compound & space group & case & method & remark & result \\
\hline
gaseous YBr⁺ & - & doublet, cation of: yttrium monobromide & ωB97X-D3(BJ) & - & zero-point energy 0.021 eV; harmonic wavenumber 335 cm-1 \\
a-Al2O3 with a surface OH coverage of 7.2 per nm² & - & reaction [C6H6N]* + Mo(NtBu)2(NMe2)2 → NMe2* + [C6H6N]Mo(NtBu)2(NMe2) (Mo(NtBu)2(NMe2)2 = bis(tert-butylimido)bis(dimethylamido)molybdenum) at a full inhibitor layer of aniline (bound by aniline + OH* → C6H6N* + H2O; 4.5 per nm²), 1.11 nm² cell, gas at 10 Pa & transition-state theory on optB88-vdW//r2SCAN+rVV10 & not checked against measurements; a higher saddle may lie on the way; a surface atom is drawn up, over an unknown barrier; an inhibitor lifts off the surface, over an unknown barrier; crowded by its periodic images; from a constrained structure, not a true saddle; includes a rearrangement of the surface; one patch of a glass that a learned potential made; the slab has a lower form; the top may be a constrained point on the way into the layer; with estimated vibrations & Arrhenius activation energy of the reaction from the adsorbed state (250 °C) 3.15 eV; log10 of the rate constant of the reaction from the adsorbed state in s⁻¹ (250 °C) -20.2 \\
Cu at the (10-11)[1-210] symmetric tilt grain boundary in hcp Ru & - & one solute atom per 0.66 nm² & DFT (PBEsol) & only its sign in r2SCAN was checked against measurements & Rice-Wang change in the work of separation per solute atom (negative if embrittling) (solute at its most stable site on either fracture surface) -0.62 eV \\
reaction Ir(EtCp)(cod)* → Ir(cyclo[CCH2CH2CHCHCH2CH2CH])(EtCp)* + H* on Ir(111) & - & cod: 1,5-cyclooctadiene & harmonic transition-state theory on r2SCAN+rVV10//rev-vdW-DF2 & the same calculation in rev-vdW-DF2 missed its lab check on barriers & log10 of the forward rate constant in s⁻¹ (200 °C) 10.7; log10 of the forward rate constant in s⁻¹ (300 °C) 11.1; log10 of the forward rate constant in s⁻¹ (400 °C) 11.4; log10 of the backward rate constant in s⁻¹ (300 °C, per site at unit coverages) -15.0; log10 of the reaction probability per collision from the gas (300 °C) 0.0 \\
amorphous In-Ga-Zn oxide (In:Ga:Zn = 5:1:6) & - & In atom (bonded to 5 O; 3.55 Å from the defect) at an O vacancy holding two H (charge 0; as two H on metals; the missing O was bonded to 1 In, 1 Ga and 1 Zn; nearest metals Zn at 1.9 Å, Ga at 1.9 Å, In at 2.3 Å, Zn at 3.4 Å and Zn at 3.5 Å) & r2SCAN meta-GGA & not checked against measurements; a learned potential made the glass; with the core hole its sign may differ & initial-state In 1s binding-energy shift (relative to its element's mean in the defect-free film) 0.36 eV; initial-state In 1s binding-energy shift (relative to the same atom without the defect) 0.01 eV \\
dissociative ionization of gas-phase SiH2FCl by electron impact to give SiHFCl⁺ + H + 2e⁻ & - & - & B2GP-PLYP-D3(BJ)//ωB97X-D3(BJ) & not checked against measurements & thermochemical threshold energy at 0 K 11.91 eV \\
monoclinic gallium(III) oxide & - & N at an interstitial site (N_i), net spin 0 μB at charge +3 and 1 μB at charge +2, in a metastable form at charge +3 & HISS & the same atoms are lower as another defect; such values missed their lab check & vertical emission energy if radiative (electron capture at charge +3) 1.91 eV; vertical photoionization energy (electron release from charge +2) 5.38 eV \\
α-cristobalite SiO2(101) with 4.9 single silanols per nm² & - & adsorbed product of the step O-SiMe3* + [AlMe2(OiPr)]2 → O-Al2Me3(OiPr)2* + SiMe4 (earlier: SiMe3(NMe2) binds at O-H and loses NMe2 as HNMe2), coverage 0.61 per nm² & r2SCAN on r2SCAN+rVV10 geometries & the product may have lower forms & shift of the vacuum level by the adsorbate (relative to the adsorbate-free surface) -0.39 eV \\
vanadium disilicide & P6222, No. 180 & randomly distributed substitutional V on Si sites, 3.2 per 100 lattice sites, or 5% of the Si sites & LDA on PBEsol geometries & - & density of states at the Fermi level 0.59 states/(eV atom) \\
surface reaction MoCl5(ads) + AlH2(ads) → MoCl4(ads) + AlH2Cl(ads) on Mo(110) & - & - & harmonic transition-state theory on rev-vdW-DF2 & this method missed its lab check on barriers; only an estimate, as no saddle converged & log10 of the forward rate constant in s⁻¹ (200 °C, per site at unit coverages) 9.5; log10 of the forward rate constant in s⁻¹ (300 °C, per site at unit coverages) 10.1; log10 of the forward rate constant in s⁻¹ (400 °C, per site at unit coverages) 10.4; log10 of the backward rate constant in s⁻¹ (300 °C, per site at unit coverages) 0.2 \\
single W adatom on clean TiN(100) & - & - & RPBE & the same calculation in r2SCAN+rVV10 missed its lab check on barriers; the program warned about an electronic state & hopping diffusion barrier in the easiest direction 0.589 eV \\
Ce-doped anatase TiO2 (2 Ce replacing Ti per 8 f.u.) & - & one quasi-random cell, stress-free, space group P-1, the ideal anatase cell's axes a ≤ b, single domain at 0 K and fixed strain & DFT-LDA & the same calculation in r2SCAN+rVV10 missed its lab check; the anatase cell is partly reconstructed & permittivity between fields of ±1 MV/cm (along b) 62.0; polarization induced by 1 MV/cm (along b) 5.40 μC/cm²; energy density stored at 1 MV/cm (along b) 2.66 J/cm³ \\
c-indium(III) oxide & - & O self-interstitial next to substitutional Si on the In site (O_i–Si_In), charge +1, on the In site with 6 O at 2.13 to 2.23 Å, atom: In with 6 O at 2.11 to 2.51 Å, 3.2 Å from the defect & r2SCAN meta-GGA & - & Bader charge of In (ground state) 1.93 e; change in the Bader charge of In (from the perfect crystal) 0.00 e \\
(100) HfF4 surface & - & reaction Hf(CH3)* + F* + Al(CH3)3(g) → Hf(CH3)2* + AlF(CH3)2(g) at a top Hf atom (originally bonded to 6 F), 1.52 nm² cell & HSE06-D3(BJ)//r2SCAN+rVV10 & not checked against measurements & reaction energy of the ligand's uptake 0.44 eV \\
aqueous-phase [Al(C3H5O3)(H2O)4]2+ & - & octahedral, singlet, ligand bound by 1 alcohol OH and 1 carboxyl O, protonated at coordinated alcohol O; ligand, in any protonation state: L-lactate & ωB97M-V/SMD//B3LYP-D4 with no outer waters & - & HOMO energy -10.665 eV; LUMO energy (may be a diffuse state) 0.323 eV; continuum solvation energy -1058.6 kJ/mol; dipole moment (about the center of mass) 23.64 D \\
the reactant complex of the gas-phase protolysis Rh(C2H4)2(acac) + HCOOH → Rh(C2H4)2(HCOO) + Hacac & - & singlet; Hacac: acetylacetone (enol), acac: acetylacetonate & ωB97X-D3(BJ) & - & H-O distance (bond that the reaction forms) 1.70 Å; H-O Mayer bond order (bond that the reaction forms) 0.07 \\
gallium(III) arsenide & F-43m, No. 216 & Li interstitial at the (111) coherent twin boundary, a rotation twin, charge +1 & r2SCAN (VASP) & not checked against measurements; uncertain by about 0.005 eV from the potential step across the fault & segregation energy (on the lowest site in the fault, negative if bound, from the side of the polar fault on which the guest's energy is lower) -0.014 eV \\
gas-phase dissociative electron attachment e⁻ + EtC≡CEt → CH3CHCCCH2CH3⁻ + H & - & parent molecule: 3-hexyne & ωB97M-V//ωB97X-D3(BJ) & not checked against measurements & thermochemical threshold energy at 0 K 3.09 eV \\
lone aluminum atom on a free-standing one-layer 1T-SnS2 membrane with two S vacancies, one in each face and as near each other as possible & - & at the transition state for passing through & r2SCAN+rVV10 & the spin state depends on the k-mesh & Hirshfeld moment of Al 0.02 μB; net spin moment 1 μB \\
zinc blende GaN doped with 25% La on the cation sites & - & stress-free, one quasi-random Ga36La12N48 cell & HSE06 on r2SCAN+rVV10 geometries & this method missed its lab check & computed band gap (counting any defect levels) 2.3 eV \\
oxygen vacancy with incorporated hydrogen near the interface between amorphous Al2O3 and the amorphous InGaZnO4 beneath it & - & 2.0 Å into the amorphous Al2O3 from interface 1 & HISS & one site in one model; not checked against measurements & binding energy (positive if bound) relative to a free H atom (charge +1 before and after) 3.73 eV \\
gaseous Co(iPr-amd) & - & name: (N,N'-diisopropylacetamidinato)cobalt & B2GP-PLYP-D3(BJ)//ωB97X-D3(BJ) & not checked against measurements; spin-contaminated; an electronic state is unsure; a ground state's spin is unsure & adiabatic electron affinity 0.64 eV \\
Pca21-phase Hf0.5Zr0.5O2 with Mo on 12.5% and vacancies on 6.25% of the cation sites, the vacancies compensating the dopant charge & - & stress-free, one quasi-random Zr14Hf12Mo4O64 cell, single domain, axis 1 the long one and 3 along the polarization as counted from fluorite & DFT-LDA & not checked against measurements; functionals disagree widely & piezoelectric constant d33,f of a clamped film (along c) -10.36 pm/V \\
the reaction Hf(cyclo[CCHCHCHCH])* → Hf* + cyclo[CCHCHCHCH]* on Si-terminated HfSi(210) (axes b < c < a) & - & - & RPBE//rev-vdW-DF2 & - & activation barrier from the adsorbed reactant 2.56 eV \\
the gas-phase silylation IrCl3 + SiH4 → Ir(SiH3)Cl2 + HCl & - & - & transition-state theory with Eckart tunneling on r2SCAN-D4//ωB97X-D3(BJ) & not checked against measurements; in ωB97M-V at 300 °C it's limited by collisions, so only an upper bound; overstated, as the saddle lies below the reactants; strong spin-orbit coupling is left out & log10 of the rate constant in cm³ molecule⁻¹ s⁻¹ (100 °C, high-pressure limit) -9.4; log10 of the rate constant in cm³ molecule⁻¹ s⁻¹ (200 °C, high-pressure limit) -9.3; log10 of the rate constant in cm³ molecule⁻¹ s⁻¹ (300 °C, high-pressure limit) -9.3; log10 of the rate constant in cm³ molecule⁻¹ s⁻¹ (400 °C, high-pressure limit) -9.3 \\
amorphous In-Ga-Zn oxide (In:Ga:Zn = 2:1:1) & - & O atom (bonded to 2 In and 1 Zn; 3.30 Å from the defect) at interstitial H (charge -1; as H on metal; nearest metals In at 1.7 Å, Zn at 2.3 Å, Ga at 3.0 Å, In at 3.4 Å and In at 3.4 Å) & r2SCAN meta-GGA & such values missed their lab check; a learned potential made the glass; usually not the lowest form at this charge & quadrupole coupling C_Q of ¹⁷O 4.57 MHz; field-gradient asymmetry η 0.69 \\
low-density a-InGaZnO4 model with ρ = 4.75 g·cm⁻³ & - & In atom (bonded to 4 O; to 5 O without the defect; 2.43 Å from the defect) at an O vacancy (charge +2; the missing O was bonded to 3 In; nearest metals In at 2.4 Å, In at 2.6 Å, In at 2.9 Å, Zn at 3.1 Å and In at 4.0 Å) & HSE06 on r2SCAN geometries & such values missed their lab check, which had only other elements; a learned potential made the glass & quadrupole coupling C_Q of ¹¹⁵In 346 MHz \\
Cu(110) surface carrying 11.2 adsorbed sulfur atoms per nm², with no termination before adsorption & - & reaction 1/2 S2(g) → S(surface), 0.72 nm² cell & RPBE//r2SCAN+rVV10 & r2SCAN+rVV10 missed its lab check; a rebuilt layer, which a real surface needn't reach & mean reaction energy (from zero up to this coverage) -1.24 eV; mean reaction energy (from 8.4 per nm² up to this coverage) -0.41 eV \\
PtCl2(CO)2 adsorbed on Si-terminated PtSi(011) (axes b < a < c) & - & - & optB88-vdW//rev-vdW-DF2 & the same calculation in rev-vdW-DF2 missed its lab check; a pose with a barely broken bond is lower; some starts fell apart, so it may be short-lived & adsorption energy (negative if bound) -1.81 eV; formation energy (against Pt(s), CH4(g), H2O(g), HCl(g) and H2(g)) 2.29 eV \\
gallium(III) phosphide & - & Al_i diffusion, path: the lowest for long-range travel, charge +3 & HSE06 hybrid DFT & not checked against measurements & lowest principal value of the saddle's elastic dipole less the ground state's orientation average (positive if it expands the crystal) -1.6 eV; middle principal value of the saddle's elastic dipole less the ground state's orientation average (positive if it expands the crystal) 0.8 eV; highest principal value of the saddle's elastic dipole less the ground state's orientation average (positive if it expands the crystal) 0.8 eV \\
diffusion of the pair of substitutional Cl and a vacancy on Ni sites along the Σ3 (111)[1-10] symmetric tilt grain boundary in CsCl-type NiAl & - & - & DFT (PBEsol) & not checked against measurements; a lower path may exist & migration barrier (along [1-10]) 2.57 eV; migration barrier (along [11-2]) 2.57 eV; migration barrier in the easiest direction minus the bulk's -0.23 eV; migration barrier in the easiest direction minus the bulk's, plus the segregation energy -2.41 eV \\
otherwise H-covered Si(001)-(2×1) with SB steps (rebonded) & - & reaction Si2H5* + H* → SiH2* + SiH4(g) (elimination from an adsorbed fragment; the group's SiH3 leaves with the other site's H) at two neighbouring rebonded atoms at a step's foot (Si-Si2H5 and Si-H), 4.73 nm² cell & HSE06-D3(BJ)//r2SCAN+rVV10 with a ωB97M-V cluster correction & not checked against measurements & reaction energy (to the separated products) 1.34 eV; reaction energy (to the adsorbed products, before desorption) 1.04 eV; desorption energy of the gaseous product 0.30 eV \\